{"formula": "CBr4", "sg": "Cmc2_1", "xc": "HSE06+D3", "crystallographic density D_x [g cm⁻³]": 3.177, "mean nearest-neighbour distance [Å]": 1.929, "unit-cell parameter a [Å]": 10.51, "lattice constant b [Å]": 10.44, "cell parameter along the c axis [Å]": 6.318, "d_avg (Br site to first-shell neighbours) [Å]": 1.930, "experiment": "CBr4 (C2/c): density 3.42 g/cm³"}
{"formula": "Ni2AgSb", "sg": "P4/mmm", "xc": "DFT-r2SCAN", "crystallographic density D_x [g cm⁻³]": 9.866, "mean nearest-neighbour distance [Å]": 2.674, "unit-cell parameter a [Å]": 4.200, "cell parameter along the c axis [Å]": 3.310, "mean distance between the nickel site and the 8 closest atoms [Å]": 2.674}
{"formula": "Ag2Li2MoO4", "sg": "C2/m", "xc": "DFT-PBEsol", "crystallographic density D_x [g cm⁻³]": 5.976, "mean nearest-neighbour distance [Å]": 2.005, "unit-cell parameter a [Å]": 12.09, "lattice constant b [Å]": 2.883, "cell parameter along the c axis [Å]": 8.518, "cell angle beta (conventional cell) [deg]": 133.2}
{"formula": "Ta3W2Co", "sg": "Cmmm", "xc": "DFT-PBEsol", "crystallographic density D_x [g cm⁻³]": 16.98, "mean nearest-neighbour distance [Å]": 2.721, "unit-cell parameter a [Å]": 4.494, "lattice constant b [Å]": 13.48, "cell parameter along the c axis [Å]": 6.260, "mean distance between the cobalt site and the 8 closest atoms [Å]": 2.718}
{"formula": "Ir3Pt2Ag", "sg": "Cm", "xc": "DFT-PBEsol", "crystallographic density D_x [g cm⁻³]": 20.22, "mean nearest-neighbour distance [Å]": 2.699, "unit-cell parameter a [Å]": 14.35, "lattice constant b [Å]": 2.732, "cell parameter along the c axis [Å]": 4.770, "cell angle beta (conventional cell) [deg]": 109.3}
{"formula": "CuIr7", "sg": "Fm-3m", "xc": "DFT-PBEsol", "crystallographic density D_x [g cm⁻³]": 21.16, "mean nearest-neighbour distance [Å]": 2.694, "unit-cell parameter a [Å]": 7.619, "mean distance between the copper site and the 12 closest atoms [Å]": 2.694}
{"formula": "CS2", "sg": "P4_2/mnm", "xc": "r2SCAN+D3(BJ)", "crystallographic density D_x [g cm⁻³]": 1.581, "mean nearest-neighbour distance [Å]": 1.547, "unit-cell parameter a [Å]": 5.247, "cell parameter along the c axis [Å]": 5.808, "d_avg (S site to first-shell neighbours) [Å]": 1.547, "experiment": "CS2 (phase not stated): density 1.5539 g/cm³ (157.5 K)"}
{"formula": "Ru4Ni5Pt", "sg": "Amm2", "xc": "DFT-PBEsol", "crystallographic density D_x [g cm⁻³]": 12.25, "mean nearest-neighbour distance [Å]": 2.548, "unit-cell parameter a [Å]": 3.646, "lattice constant b [Å]": 3.646, "cell parameter along the c axis [Å]": 18.20, "mean distance between the ruthenium site and the 12 closest atoms [Å]": 2.574}
{"formula": "Zr2TaVGe2", "sg": "Immm", "xc": "DFT-r2SCAN", "crystallographic density D_x [g cm⁻³]": 8.758, "mean nearest-neighbour distance [Å]": 2.703, "unit-cell parameter a [Å]": 3.690, "lattice constant b [Å]": 3.898, "cell parameter along the c axis [Å]": 14.75, "mean distance between the zirconium site and the 5 closest atoms [Å]": 2.784}
{"formula": "W2Sn3SSe9", "sg": "P3m1", "xc": "r2SCAN+rVV10", "crystallographic density D_x [g cm⁻³]": 6.832, "mean nearest-neighbour distance [Å]": 2.625, "unit-cell parameter a [Å]": 3.651, "cell parameter along the c axis [Å]": 30.88, "mean distance between the tungsten site and the 6 closest atoms [Å]": 2.591}
{"formula": "Sc3SiSe2", "sg": "C2/m", "case": "C2/m order", "xc": "DFT-r2SCAN", "crystallographic density D_x [g cm⁻³]": 4.306, "mean nearest-neighbour distance [Å]": 2.691, "unit-cell parameter a [Å]": 6.705, "lattice constant b [Å]": 11.60, "cell parameter along the c axis [Å]": 6.745, "cell angle beta (conventional cell) [deg]": 109.3}
{"formula": "TaRe3S4Te4", "sg": "Pm", "xc": "r2SCAN+D3(BJ)", "crystallographic density D_x [g cm⁻³]": 8.745, "mean nearest-neighbour distance [Å]": 2.495, "unit-cell parameter a [Å]": 5.854, "lattice constant b [Å]": 3.276, "cell parameter along the c axis [Å]": 13.65, "cell angle beta (conventional cell) [deg]": 91.94}
{"formula": "B20 MnSi", "sg": "P213", "case": "+1% biaxial strain in the (110) plane", "xc": "DFT-PBEsol", "crystallographic density D_x [g cm⁻³]": 6.031, "mean nearest-neighbour distance [Å]": 2.276, "shortest Si–neighbor distance in the first coordination shell [Å]": 2.268, "longest Si bond length in the first coordination shell [Å]": 2.799, "strain perpendicular to the (110) plane [%]": -0.547, "experiment": "unstrained MnSi (P213): density 5.826 g/cm³ (X-ray)"}
{"formula": "Ca2Ta2O7", "sg": "Fd-3m", "case": "+0.5% uniaxial strain along [110]", "xc": "DFT-HSE06", "crystallographic density D_x [g cm⁻³]": 6.449, "mean nearest-neighbour distance [Å]": 2.051, "shortest O–neighbor distance in the first coordination shell [Å]": 1.971, "longest O bond length in the first coordination shell [Å]": 2.265, "mean lateral strain ε_lat [%]": -0.107}
{"formula": "Ba4Au8SnBiAs6", "sg": "I-42m", "xc": "DFT-r2SCAN", "crystallographic density D_x [g cm⁻³]": 9.908, "mean nearest-neighbour distance [Å]": 2.823, "unit-cell parameter a [Å]": 6.668, "cell parameter along the c axis [Å]": 21.88, "d_avg (Au site to first-shell neighbours) [Å]": 2.749}
{"formula": "Au3Cu7", "sg": "C2/m", "xc": "DFT-r2SCAN", "crystallographic density D_x [g cm⁻³]": 12.87, "mean nearest-neighbour distance [Å]": 2.611, "unit-cell parameter a [Å]": 13.63, "lattice constant b [Å]": 3.763, "cell parameter along the c axis [Å]": 5.334, "cell angle beta (conventional cell) [deg]": 102.2}
{"formula": "Cu2MoSe4", "sg": "C2", "xc": "r2SCAN+rVV10", "crystallographic density D_x [g cm⁻³]": 5.607, "mean nearest-neighbour distance [Å]": 2.376}
{"formula": "SrCu2SiS4", "sg": "P-42c", "xc": "DFT-r2SCAN", "crystallographic density D_x [g cm⁻³]": 3.635, "mean nearest-neighbour distance [Å]": 2.289, "unit-cell parameter a [Å]": 5.444, "cell parameter along the c axis [Å]": 11.44, "experiment": "SrCu2SiS4 (trigonal): density 3.825 g/cm³ (from X-ray cell)"}
{"formula": "Ce2Li2O2TeS", "sg": "Imma", "xc": "DFT-PBEsol", "crystallographic density D_x [g cm⁻³]": 5.586, "mean nearest-neighbour distance [Å]": 2.420, "unit-cell parameter a [Å]": 5.643, "lattice constant b [Å]": 5.672, "cell parameter along the c axis [Å]": 18.04, "mean distance between the lithium site and the 7 closest atoms [Å]": 2.630}
{"formula": "Ba3InO4F", "sg": "I4/mcm", "xc": "DFT-HSE06", "crystallographic density D_x [g cm⁻³]": 6.209, "mean nearest-neighbour distance [Å]": 2.349, "unit-cell parameter a [Å]": 7.255, "cell parameter along the c axis [Å]": 12.39, "mean distance between the indium site and the 4 closest atoms [Å]": 2.059}
{"formula": "ordered Ga0.25Al0.75P", "sg": "P-43m", "xc": "DFT-PBEsol", "crystallographic density D_x [g cm⁻³]": 2.795, "mean nearest-neighbour distance [Å]": 2.365, "unit-cell parameter a [Å]": 5.464, "mean distance between the phosphorus site and the 4 closest atoms [Å]": 2.366}
{"formula": "BaAu2Al2", "sg": "I4/mmm", "case": "at 0.5 GPa", "xc": "DFT-r2SCAN", "crystallographic density D_x [g cm⁻³]": 8.374, "mean nearest-neighbour distance [Å]": 2.804, "d_min(Au–any atom) [Å]": 2.619}
{"formula": "AgCu4NiBi2", "sg": "Pm", "xc": "DFT-r2SCAN", "crystallographic density D_x [g cm⁻³]": 10.53, "mean nearest-neighbour distance [Å]": 2.521, "unit-cell parameter a [Å]": 5.308, "lattice constant b [Å]": 3.990, "cell parameter along the c axis [Å]": 6.350, "cell angle beta (conventional cell) [deg]": 100.3}
{"formula": "Ba2Sr2LiZn", "sg": "Amm2", "xc": "DFT-r2SCAN", "crystallographic density D_x [g cm⁻³]": 3.235, "mean nearest-neighbour distance [Å]": 3.279, "unit-cell parameter a [Å]": 4.920, "lattice constant b [Å]": 4.758, "cell parameter along the c axis [Å]": 22.90, "mean distance between the strontium site and the 6 closest atoms [Å]": 3.506}